Simulation summary

ordered Si$_{0.5}$Ge$_{0.5}$ in Pmna, orthorhombic, under biaxial strain of -3% in the (001) plane by Tersoff (force field) => lowest optical phonon at the zone centre (negative if imaginary) 118.6 cm⁻¹
Co2 Si6 V1 in P-3m1, trigonal by DFT-PBE => density of states within about 0.2 eV of the Fermi level 0.391 states/eV per atom
MnCuCd2 in P4/mmm, +1.2% biaxial strain in the (001) plane by DFT (LDA) => net moment 0.96 μB/atom
Ga1 Sb1 Se1 Te2 in R3m, rhombohedral by PBE+D3(BJ) => density of states within about 0.2 eV of the Fermi level 0.182 states/eV per atom